Simulation summary

Compound; Symmetry; System; Method; Result
C8H8BrNSe2; No. 4; external pressure of 2 GPa; DFT-LDA; computed smallest direct gap 1.428 eV
C7H9N; No. 15; external pressure of 1.5 GPa; rVV10; computed smallest direct gap 3.630 eV
Ga5AlP4Sb2; No. 156; -; HSE06 hybrid DFT; computed smallest direct gap 0.178 eV
C6H4N2O; No. 14; external pressure of 0.5 GPa; DFT-LDA; computed smallest direct gap 2.512 eV
GeSiO4; No. 5; -; HSE06 hybrid DFT; computed smallest direct gap 6.332 eV
LaLi2BiS4; No. 10; -; HSE06 hybrid DFT; computed smallest direct gap 2.998 eV
Ba2AgSbO6; I4/m; +1.2% uniaxial strain along [001]; HSE06 hybrid DFT; "computed smallest direct gap 2.276 eV; energy relative to the unstrained cell 0.556 meV/atom; uniaxial stress, positive in tension 1.030 GPa"
Mg3Hg4Se2Te5; R3m; -1.6% uniaxial strain along [0001]; HSE06 hybrid DFT; "computed smallest direct gap 0.608 eV; energy relative to the unstrained cell 1.402 meV/atom; uniaxial stress, positive in tension -0.872 GPa"
BaTiAs2O8; No. 12; -; DD-PBE0; "computed smallest direct gap 5.338 eV; median energy of the optical transitions 11.82 eV"
Cd4GeSiO8; P2/m; +0.8% biaxial strain in the (010) plane; rev-vdW-DF2; computed smallest direct gap 0.519 eV
Rb2LaBiS4; No. 10; external pressure of 1 GPa; RS-DDH; computed smallest direct gap 3.165 eV
2H-strontium nickelate; -; under biaxial strain of +1.6% in the (11-20) plane; DD-RSH-CAM; computed smallest direct gap 4.260 eV